outward O diffusion step at the NiSi(010) surface terminated by Ni and Si, lattice parameters b < a < c, adsorbed O at 10.4 atoms/nm² (6 per cell), the weakest-bound one taken from its lowest-energy site up to 2.15 Å deep to its lowest-energy surface site, others left on the surface | BEEF-vdW + harmonic transition-state theory on rescaled rev-vdW-DF2 geometries and vibrations (remark: not checked against measurements; a whole plane shifted sideways, so it may depend on the slab's size; metastable, as a structure with another adatom moved lies lower) | log10 of the rate constant in s⁻¹ (200 °C) 1.4 | log10 of the rate constant in s⁻¹ (300 °C) 3.4 | log10 of the rate constant in s⁻¹ (400 °C) 4.9
one Cu adatom on 0.25 ML Cl/Co(0001) | r2SCAN+rVV10 (remark: not checked against measurements; the search for paths was incomplete; a lower site may have been missed; the adatom is metastable, as it's lower once it enters or rearranges the surface; it may sink or react before it hops; the added element's arrangement is assumed) | hopping diffusion barrier in the easiest direction 0.164 eV
germanium-doped P6₃mc InN with 1.39% substitution on the indium sublattice (4.5×10²⁰ dopant atoms/cm³), ordered array of charge-neutral dopants, undoped r2SCAN cell parameters, dopant point group 3m | r2SCAN (remark: not checked against measurements) | mean nearest-neighbor distance of Ge 1.919 Å | shortest nearest-neighbor distance of Ge 1.917 Å | longest nearest-neighbor distance of Ge 1.919 Å | displacement of Ge from the lattice site 0.01 Å | mean nearest-neighbor distance of the replaced atom in the undoped host 2.163 Å
CHF3 adsorbed on bare Si0.5Ge0.5(100), with buckled dimers (p(2×2)), coverage 0.82 per nm², intact | r2SCAN+rVV10 (remark: one random arrangement of the alloy) | net Bader charge on the adsorbate -0.04 e | vacuum level shift on adsorption -0.20 eV
thermal ALD of RhAl on Al/Rh-terminated RhAl(110) from [RhCl(CO)2]2, then Al(N(CH3)2)3, then H2, doses: 10 Pa for 2 s then 100 Pa for 10 s then 100 Pa for 10 s, with 5 s purges | a mean-field microkinetic model on optB88-vdW//rev-vdW-DF2 (worse than guessing on published processes) (remark: this model missed its lab check; growth from the precursor alone may be false; the model has no sink for the precursor's carbon, so any that stays limits growth; unlimited, CVD-like growth from an endless supply of gas, off the film's composition; the amount may depend on the film's assumed reach) | net Al growth per cycle (400 °C) 220 atoms/nm² | net Rh growth per cycle (400 °C) 140 atoms/nm²
rutile SnO2 in P42/mnm, N on O's site next to N on O's site, charge +2, spin 1, about C1 symmetry, nucleus: Sn with 4 O at 1.94 to 2.08 Å and 2 N at 2.12 to 2.41 Å, 2.12 Å from the atom with the most spin | HSE06 (remark: the isotropic part lacks core polarization) | isotropic ¹¹⁹Sn hyperfine coupling a -122 MHz | axial ¹¹⁹Sn hyperfine coupling b (A∥ = a + 2b) -24.8 MHz
Ge, Au_Ge | r2SCAN with HSE06 band edges (remark: an unsure finite-size correction; unreliable, as a larger cell changes the relaxation energy greatly; this method missed its lab check on levels) | relaxation energy (electron capture at charge 0) 0.17 eV
ordered Ga0.25Al0.75P in P-43m, #215, Sb_Ga, alloy with ordered site occupancies | DD-RSH-CAM | zero phonon line (hole capture at charge +1) 1.32 eV | relaxation energy (hole capture at charge +1) 0.23 eV | mean phonon energy (hole capture at charge +1) 42 meV | lower bound on the Huang Rhys factor (hole capture at charge +1) 5.4 | classical barrier to nonradiative capture (hole capture at charge +1) 1.32 eV | emission peak if radiative (hole capture at charge +1) 1.09 eV
SiH2Cl2* scission to SiH2Cl* + Cl* on Si-terminated TaSi2 (10-12) precovered by 9.2 Cl nm⁻², 1.53 nm² of surface per periodic cell | optB88-vdW//rev-vdW-DF2 (remark: not checked against measurements; the surface itself rearranges; the layer rearranges into a lower form than its reference; it may split as it lands; the layer rearranges into a higher form than its reference, and a lower one may exist; an adsorbed state may be short-lived; the layer has a lower arrangement that the search missed; may include a further rebuilding of the surface; the layer is metastable) | reaction energy (each species adsorbed separately) 1.25 eV
rhombohedral BaTiO3 in R3m, Sn on Ba's site, with the pure elements as reservoirs | rev-vdW-DF2 with HSE06 band edges (remark: not checked against measurements) | formation energy with Fermi level in mid gap 4.59 eV | most stable charge with Fermi level in mid gap 0.00 e
TaN in P-62m, #189, He_i, in a 1 bar helium atmosphere, barring compound formation | PBEsol on rescaled r2SCAN geometries (remark: not checked against measurements) | log10 of the solubility in He atoms per host atom (100 °C) -72.4 | log10 of the solubility in He atoms per host atom (400 °C) -43.0 | log10 of the solubility in He atoms per host atom (800 °C) -29.3
reactant complex of the gas-phase ligand exchange Ir(Me-amd)(CO)2 + Al(CH3)3 → Ir(CH3)(CO)2 + Al(Me-amd)(CH3)2, singlet; Me-amd: N,N'-dimethylacetamidinate | r2SCAN-D4//ωB97X-D3(BJ) (remark: not checked against measurements) | enthalpy at 298 K relative to the separated reactants -84.3 kJ/mol
Si3H8* → SiH3SiHSiH3* + H* on Si-terminated HfSi(210) (b < c < a) | rev-vdW-DF2 (remark: the barrier may be too low, as DFT didn't follow the whole path) | Si-H distance in the transition state (breaking bond) 2.16 Å | magnitude of the transition state's imaginary frequency (rigid slab) 645 cm-1 | net Bader charge on the adsorbate in the transition state -1.25 e | zero-point correction to the forward barrier -0.08 eV
aqueous reaction Si(NHSiH3)2(OH)-OSiH3 + H3O⁺ (acid hydrolysis of the Si-O bond, silicon oxynitride cluster model), 3 added explicit waters, c(etchant) = 1 mol/L, associative path instead of the lowest path located | ωB97M-V/C-PCM//B3LYP-D4 (remark: this method missed its lab check; rough, as a constrained structure stands in for a saddle) | Gibbs energy barrier at 25 °C (largest rise from the reactants or any minimum reached first) 65.1 kJ/mol
F diffusion along the Σ5 (001) twist grain boundary in bcc W | PBEsol (remark: the same calculation in r2SCAN missed its lab check) | segregation energy from its most stable site in bulk W (negative if bound) -2.93 eV
O diffusion along the coincidence interface of Ru(0001) with β-Si3N4(0001), matched at 25:3 surface cells, rotated by 30°, Si3N4 strained by 2.6% and 2.6% | RPBE (remark: the same calculation in r2SCAN missed its lab check; an idealized interface) | segregation energy from its most stable site in bulk Ru (negative if bound) -3.15 eV
α-cristobalite SiO2(101) with 4.9 Q³ silanols/nm², F atom (in F4H3N2W; bonded to W) of the adsorbed product of the step O-WF5* + N2H4 → O-WF4(NHNH2)* + HF (earlier: WF6 binds at O-H and loses F as HF), surface concentration Γ = 0.61 nm⁻² | HSE06 ΔSCF on r2SCAN+rVV10 geometries (remark: its lab check passed, but had no case like this; the product may have lower forms; less sure, as electrons probably drifted into a level that the hole pulls down) | core-level F 1s binding energy (from the vacuum level of the adsorbate-free surface, calibrated to one measured line) 691.23 eV
clean AlN(11-20) slab, reaction PH3(g) → PH2* + H* (dissociative adsorption; PH2 goes to the Al atom and H to the N atom) at two bonded surface atoms (bare Al and bare N), calculated in a cell of 1.07 square nanometers | r2SCAN+rVV10 (remark: its k-points omit Γ, so the gap may be too wide) | computed gap of the thin slab with its surface states (before the step) 4.03 eV | computed gap of the thin slab with its surface states (at the transition state) 3.67 eV | computed gap of the thin slab with its surface states (with the products adsorbed) 2.84 eV
InGaZnO4 in P2/m, F on O's site next to W on In's site, with its cations ordered, on the In site with 6 O neighbours at a mean 2.19 Å and the O site with 1 Ga + 3 In neighbours at a mean 2.15 Å, net spin 1 μB at charge +3 and 2 μB at charge +2 | HISS (remark: the pair isn't bound at some charges; this method missed its lab check) | transition level above valence band (+3/+2) 2.85 eV | transition level below conduction band (+3/+2) 1.20 eV
4H-SiC, Se_C, 4H polytype, charge 0, on the C site with 4 Si at 1.88 to 1.90 Å, atom: Se with 4 Si at 2.24 to 2.47 Å, part of the defect | r2SCAN ΔSCF (remark: such values missed their lab check, which had only other elements) | core-level Se 3d binding-energy shift (relative to Se on C's site at charge +2) -1.32 eV | initial-state part of the Se 3d shift (relative to Se on C's site at charge +2) -1.30 eV | final-state (screening) part of the Se 3d shift (relative to Se on C's site at charge +2) -0.02 eV
O vacancy close to the GaN(1-100)/SiO2 interface, depth 5.4 Å in a-SiO2 from interface 1, 2-fold Si-coordinated site, EF = EV(GaN), O2 molecule as reference | HSE06 (remark: one site in one model; not checked against measurements) | formation energy (charge +2) 3.16 eV | formation energy (charge +1) 4.81 eV | formation energy (charge 0) 4.95 eV
Ir(cyclo[CCHCHCHCH])(CH2CHCHCH2) adsorbed on Ir(100) | rev-vdW-DF2 (remark: an adsorbate's ring lies on the surface, and has nearly left its metal) | net Bader charge on the adsorbate -0.21 e | work function change on adsorption (one adsorbate per 1.86 nm²) -0.94 eV | highest harmonic wavenumber of the adsorbate 3116 cm-1
ZrSiO4 in I4_1/amd, #141, N_O, charge +3, spin 1, about C1 symmetry, nucleus: O with 1 Si at 1.63 Å and 2 Zr at 2.12 to 2.27 Å, 2.91 Å from the atom with the most spin | HSE06 (remark: this charge is never the stable one; a lower, rearranged state exists) | isotropic ¹⁷O hyperfine coupling a -1.72 MHz | axial ¹⁷O hyperfine coupling b (A∥ = a + 2b) -1.04 MHz | quadrupole coupling eQVzz/h of ¹⁷O -2.79 MHz | field-gradient asymmetry η 0.75 | net spin on the atom (in its Voronoi cell) 0.009 electrons | net p spin on the atom (in its PAW sphere) 0.007 electrons
Sn at the coincidence interface of Mo(110) with Ru(0001), one solute atom per 1.05 nm², matched at 15:16 surface cells, rotated by 24.7°, Ru strained by 3% and 0.9% | r2SCAN (remark: not checked against measurements; an idealized interface, with no sites tried inside the Ru) | free-surface segregation energy from a substitutional site in bulk Mo (negative if bound) (solute on the Ru fracture surface) -1.90 eV
GaP, V_P, spin state with total moment 1 μB for defect charge +2 and 0 μB for defect charge +1 | HSE06 (remark: one charge is never the lowest (negative U); such values missed their lab check) | effective phonon energy (charge +2, along the +2/+1 configuration coordinate) 10 meV | relaxation energy (charge +1, from the geometry of charge +2) 0.60 eV | Huang Rhys factor (charge +1, from the geometry of charge +2) 50 | effective phonon energy (charge +1, along the +2/+1 configuration coordinate) 12 meV | emission width at 0 K (electron capture at charge +2) 0.16 eV
B atom occupying an Ti site in amorphous TiB2, averaged over sites | r2SCAN (remark: not checked against measurements; a learned potential made the glass; some hops don't start from their lowest state; some hops differ from the host atom's; some hops end in hardly any well; only 2 sites gave a value; sites were chosen for an easy hop of the host's atom) | activation energy of the vacancy hop relative to Ti's own (barrier difference less binding) -0.83 eV
bare InAs(110), surface In atom (bonded to 3 As, and to O of the adsorbate; 0.6 Å below the adsorbate-free surface's top heavy atom; one of 2 alike) beside the adsorbed product of the step MoO2Cl2 → MoO2Cl* + Cl*, coverage 0.64 per nm² | r2SCAN on r2SCAN+rVV10 geometries (remark: the product may have lower forms) | Bader charge of In (ground state) 0.86 e | Bader charge of In (with the core hole, counting its charge) 0.97 e
Ag in Fm-3m, N migration by the interstitial mechanism, under 1 bar each of NH3 and H2, as if the solution stayed dilute and no compound formed | r2SCAN+rVV10 + harmonic transition-state theory on rescaled r2SCAN geometries and vibrations (remark: the same calculation in r2SCAN missed its lab check on diffusivities) | log10 of the permeability in atoms/(m s) (100 °C) -35.1 | log10 of the permeability in atoms/(m s) (400 °C) -8.7 | log10 of the permeability in atoms/(m s) (800 °C) 3.8
SiH2I2(ads) on Si-terminated t-WSi2(112) (O precoverage = 12.9 nm⁻²), 1.24 nm² of surface per periodic cell | RPBE//rev-vdW-DF2 (remark: the same calculation in rev-vdW-DF2 missed its lab check on clean surfaces; the surface itself rearranges; it may split as it lands; may include a further rebuilding of the surface; it binds differently on the clean surface) | change in adsorption energy from the clean surface (positive if weaker) 0.14 eV
N on O's site near the interface of amorphous Al2O3 on amorphous InGaZn4O7, 6.4 Å into the amorphous InGaZn4O7 from interface 1 | r2SCAN (remark: one site in one model; shallow levels aren't counted; a nearby site is lower; a lower state of another sort isn't counted; includes a wider rearrangement of the stack; a more oxidized form may be more stable) | stable charge with the Fermi level at the VBM of amorphous InGaZn4O7 5 e
the aqueous cleavage of the Sc-N bond of Sc(OH)F(H2O)-NHSc(OH)2(H2O) (a cluster model of ScN) by F⁻, 3 further explicit waters, etchant at 1 mol/L, a path on which the metal first binds the new group | ωB97M-V/SMD//B3LYP-D4 (remark: this method missed its lab check; the metal has fewer neighbors than in many solids, so may react far more easily than its film; the metal may hold too few waters; ωB97M-V's barriers on metals are below measured ones; forms with a further bridge, which can be much lower, were left out) | gas-phase electronic part of the Gibbs energy barrier at 25 °C 90.3 kJ/mol | continuum solvation part of the Gibbs energy barrier at 25 °C -34.5 kJ/mol | zero-point part of the Gibbs energy barrier at 25 °C -7.5 kJ/mol | thermal enthalpy part of the Gibbs energy barrier at 25 °C 1.2 kJ/mol | entropic (-TΔS) part of the Gibbs energy barrier at 25 °C -2.9 kJ/mol
the reaction SiHCl3* → SiHCl2* + Cl* on Si-terminated C54-TiSi2(111) precovered with 10.3 Cl per nm², 1.36 nm² cell | RPBE//rev-vdW-DF2 (remark: the surface itself rearranges; the layer rearranges into a lower form than its reference; the layer has a lower arrangement that the search missed; counts from the reactant's rearranged layer; the top may be too high, as its layer is in a higher form than the reactant's; may include a further rebuilding of the surface; the reactant is unbound in this method, so this means little) | activation barrier from the adsorbed reactant 3.25 eV